At the r²SCAN level, Ti2Ni12P7 in #174 shows a Ti 3d projected DOS at the Fermi level (states/eV per Ti atom) of 1.08, a Ni 3d projected DOS at the Fermi level (states/eV per Ni atom) of 0.37 and a P 3p projected DOS at the Fermi level (states/eV per P atom) of 0.18.
At the r²SCAN level, TiRuSi in Ima2 shows a Ti 3d projected DOS at the Fermi level (states/eV per Ti atom) of 0.42, a Ru 4d projected DOS at the Fermi level (states/eV per Ru atom) of 0.36 and a Si 3p projected DOS at the Fermi level (states/eV per Si atom) of 0.084.
At the r²SCAN level, TiNi4Rh in #216 shows a Ti 3d projected DOS at the Fermi level (states/eV per Ti atom) of 0.62, a Ni 3d projected DOS at the Fermi level (states/eV per Ni atom) of 0.82 and a Rh 4d projected DOS at the Fermi level (states/eV per Rh atom) of 0.90.
According to r²SCAN, Hf2TiRh9 in #123 has a Hf 5d projected DOS at the Fermi level (states/eV per Hf atom) of 0.56, a Ti 3d projected DOS at the Fermi level (states/eV per Ti atom) of 0.90 and a Rh 4d projected DOS at the Fermi level (states/eV per Rh atom) of 0.69.
At the r²SCAN level, Sc2NiPt in P4/mmm shows a Sc 3d projected DOS at the Fermi level (states/eV per Sc atom) of 0.52, a Ni 3d projected DOS at the Fermi level (states/eV per Ni atom) of 0.49 and a Pt 5d projected DOS at the Fermi level (states/eV per Pt atom) of 0.22.
According to r2SCAN+rVV10, PtRh2Te6 in #162 has a Pt 5d projected DOS at the Fermi level (states/eV per Pt atom) of 0.11, a Rh 4d projected DOS at the Fermi level (states/eV per Rh atom) of 0.25, a Te 5s projected DOS at the Fermi level (states/eV per Te atom) of 0.012 and a Te 5p projected DOS at the Fermi level (states/eV per Te atom) of 0.42.
According to r²SCAN, Sc2Al in I4/mmm has a Sc 3d projected DOS at the Fermi level (states/eV per Sc atom) of 1.17 and an Al 3p projected DOS at the Fermi level (states/eV per Al atom) of 0.25.
At the r²SCAN level, Hf2TiNi2Rh2As4 in #6 shows a Hf 5d projected DOS at the Fermi level (states/eV per Hf atom) of 0.62, a Ti 3d projected DOS at the Fermi level (states/eV per Ti atom) of 1.02, a Ni 3d projected DOS at the Fermi level (states/eV per Ni atom) of 0.56, a Rh 4d projected DOS at the Fermi level (states/eV per Rh atom) of 0.82, an As 4s projected DOS at the Fermi level (states/eV per As atom) of 0.018 and an As 4p projected DOS at the Fermi level (states/eV per As atom) of 0.28.